Calculated properties

According to r2SCAN+U+rVV10, Fe2OsBr8 [C2/m] has a shortest Fe–Br bond length of 2.35 angstrom and a shortest Os–Br bond length of 2.48 angstrom.
At the r2SCAN level, Pd₄Sn₃Si [#6] shows a shortest Pd–Si bond length of 2.42 angstrom and a shortest Pd–Sn bond length of 2.65 angstrom.
At the r2SCAN level, La8Rh3IrAu4 [R-3m] shows a shortest La–Ir bond length of 2.89 angstrom, a shortest La–Rh bond length of 2.90 angstrom and a shortest La–Au bond length of 3.16 angstrom.
At the r2SCAN level, MgCuAu₄Al₂ [#166] shows a shortest Au–Al bond length of 2.68 angstrom, a shortest Cu–Au bond length of 2.69 angstrom and a shortest Mg–Au bond length of 2.76 angstrom.